When a free-standing 2D crystal of VReSe2S2 is calculated with DFT-PBE, the enthalpy of mixing from the two-dimensional end members VReS4 and VReSe4 of the same structure type is -2.094 meV/atom.